According to DFT (PBEsol), Sn-doped Cu(111) with 0.25 ML Sn substituted in the surface layer (remark: the added element's arrangement is assumed) has a work function of 4.52 eV.
According to rev-vdW-DF2, the reaction Ni(EtCp)2* → Ni(cyclo[C(CHCH3)CHCHCHCH])(EtCp)* + H* on Ni/Si-terminated NiSi(111) has a C-H distance in the transition state (breaking bond) of 1.68 Å, a magnitude of the transition state's imaginary frequency (rigid slab) of 551 cm-1, a net Bader charge on the adsorbate in the transition state of -0.77 e and a zero-point correction to the forward barrier of -0.17 eV.
According to B2GP-PLYP-D3(BJ)//ωB97X-D3(BJ), gaseous MoOBr (name: bromooxomolybdenum) (remark: the doublet is spin-contaminated, so the true gap may differ much) has an electronic energy of the doublet relative to the quartet of 0.44 eV.
At the ωB97X-D3(BJ) level, gaseous MgHCl⁺ (doublet, cation of: chlorohydridomagnesium) shows a Mg-H distance of 2.299 Å, a Mg-Cl distance of 2.107 Å and a Cl-Mg-H angle of 179 degrees.
According to CCSD(T)//ωB97X-D3(BJ), the process RhFCl(g) + e⁻ → RhCl(g) + F⁺(g) + 2e⁻ (remark: not checked against measurements) has a thermochemical threshold energy at 0 K of 21.38 eV.
At the r2SCAN meta-GGA level, an O atom (bonded to 3 In and 1 Ga; 2.88 Å from the defect) at interstitial H (charge -1; as H on metal; nearest metals In at 1.8 Å, In at 1.9 Å, Ga at 2.8 Å, Ga at 3.2 Å and In at 3.5 Å) in amorphous In-Ga oxide (In:Ga = 3:1) (remark: such values missed their lab check; a learned potential made the glass; usually not the lowest form at this charge; the sign means little, as η is near 1) shows a quadrupole coupling C_Q of ¹⁷O of 2.39 MHz and a field-gradient asymmetry η of 0.90.
According to harmonic transition-state theory on optB88-vdW//rev-vdW-DF2, the dissociation of adsorbed C₂H₆ into adsorbed C₂H₅ and H on the Al/Rh-terminated RhAl(110) surface (remark: the same calculation in rev-vdW-DF2 missed its lab check on barriers) has a log10 of the forward rate constant in s⁻¹ (200 °C) of 3.5, a log10 of the forward rate constant in s⁻¹ (300 °C) of 5.0, a log10 of the forward rate constant in s⁻¹ (400 °C) of 6.0, a log10 of the backward rate constant in s⁻¹ (300 °C, per site at unit coverages) of 8.4 and a log10 of the reaction probability per collision from the gas (300 °C) of -6.8.
According to HSE06-D3(BJ)//r2SCAN+rVV10, the reaction BH3(g) → BH2* + H* (dissociative adsorption) at two neighbouring atoms of a step's edge (bare C and bare C) on 4H-SiC(0001) with bilayer-height steps and H termination away from the reaction site (2.62 nm² surface cell) (remark: r2SCAN+rVV10 missed its lab check on barriers; a spin crossing wasn't calculated) has an activation barrier (from the adsorbed state) of 0.19 eV, a transition-state energy (relative to the separated reactants) of -0.74 eV and a reverse barrier of 3.91 eV.
According to detailed balance with unit sticking on r2SCAN+rVV10//rev-vdW-DF2, O2 adsorbed on Si/Ti-terminated Ti5Si3(0001) (remark: the same calculation in rev-vdW-DF2 missed its lab check on binding energies; run without spin, with rev-vdW-DF2's change with spin added; the program warned about an electronic state; some starts fell apart, so it may be short-lived) has a log10 of the desorption rate constant in s⁻¹ (200 °C) of -7.0, a log10 of the desorption rate constant in s⁻¹ (300 °C) of -2.9 and a log10 of the desorption rate constant in s⁻¹ (400 °C) of -0.1.
According to TASK on r2SCAN geometries, 3C-SiC (F-43m) with Te on 1.56% of the C sites (7.6×10²⁰ cm⁻³) (periodic array of neutral dopants, at the undoped r2SCAN lattice, no spin-orbit coupling) (remark: not checked against measurements) has a dopant scattering potential for electrons (rms matrix element times cell volume, between states 1.44 Å⁻¹ apart and 0.00 eV from the band edge) of 240 eV Å³.
At the HSE06 hybrid DFT level, a Hᵢ center in diamond cubic Si in Fd3̄m (charge 0, spin 1/2, about D3d symmetry, nucleus: Si with 1 H at 1.62 Å and 3 Si at 2.32 Å, with the most spin, mean of 2 alike) (remark: this charge is never the stable one; probably depends on the cell's size; the isotropic part lacks core polarization) shows an isotropic ²⁹Si hyperfine coupling a of -96.9 MHz and an axial ²⁹Si hyperfine coupling b (A∥ = a + 2b) of -22.5 MHz.
At the ωB97M-V/SMD//B3LYP-D4 level, the aqueous cleavage of the Al-Sb bond of Al(OH)2(H2O)-SbH2 (a cluster model of AlSb) by HF (3 further explicit waters, etchant at 1 mol/L, a path on which the metal first binds the new group) (remark: this method missed its lab check; the change with temperature is unreliable; the metal has fewer neighbors than in many solids, so may react far more easily than its film; the metal may hold too few waters; ωB97M-V's barriers on metals are below measured ones) shows a Gibbs energy barrier at 80 °C (largest rise from the reactants or any minimum reached first) of 31.9 kJ/mol and a log10 of the Eyring rate per bond in s⁻¹ (80 °C, 1 mol/L of etchant) of 8.2.
According to HSE06-D3(BJ)//r2SCAN+rVV10, the reaction [C5H9O2]* + MoCl5 → Cl* + [C5H9O2]MoCl4 at a full inhibitor layer of pivalic acid (bound by tBuCOOH + NH2* → C5H9O2* + NH3; 3.4 per nm²), less one molecule per cell, on NH₂/NH-terminated amorphous Si₃N₄ (4.3 NH₂/nm², 4.3 NH/nm²) (1.16 nm² supercell) (remark: not checked against measurements; its edge-sharing tetrahedra may be unusually reactive; its electronic state is in doubt; one patch of a glass that a learned potential made; the slab has a lower form) has a transition-state energy (relative to the separated reactants) of 1.95 eV and an activation barrier (from the adsorbed state) of 3.15 eV.
According to optB88-vdW//rev-vdW-DF2, dissociation of adsorbed CH₃NCCH₂ into CH₂CNCH₂* and H* on Si-terminated NiSi₂(111) (remark: not checked against measurements) has a reaction energy (each species adsorbed separately) of 0.71 eV.
At the PBEsol + Boltzmann transport level, alpha-Ti in P63/mmc (remark: the lattice has imaginary phonons at 295 K in one or more functionals; the mean free path is too short for Boltzmann transport to be reliable) shows a phonon-limited resistivity at 373 K (along a) of 61.9 μΩ cm, a phonon-limited resistivity at 373 K (along c) of 59.7 μΩ cm and a phonon-limited resistivity at 373 K (averaged over directions) of 61.1 μΩ cm.
At the r2SCAN + T-matrix and Boltzmann transport level, Cu on Al's site in zinc-blende AlP in F-43m (charge -2, no free-carrier scattering, 1e20 defects/cm³) (remark: this method missed its lab check on dopants that give free carriers; the defect's scattering is probably a little low) shows a mean phonon-defect scattering rate from the force-constant change alone (1 THz) of 0.025 ns⁻¹, a mean phonon-defect scattering rate from the force-constant change alone (1.5 THz) of 0.13 ns⁻¹, a mean phonon-defect scattering rate from the force-constant change alone (2 THz) of 0.48 ns⁻¹, a mean phonon-defect scattering rate from the force-constant change alone (3 THz) of 5.0 ns⁻¹, a mean phonon-defect scattering rate from the force-constant change alone (4 THz) of 45 ns⁻¹ and a mean phonon-defect scattering rate from the force-constant change alone (6 THz) of 69 ns⁻¹.